Formula; Symmetry; System; Theory; Mean nearest-neighbour distance [Å]; Average Si-site bond length (4 nearest neighbors) [Å]
SnSi₇; Cm; constrained to the SnGe₇ lattice; DFT-PBEsol; 2.464; 2.491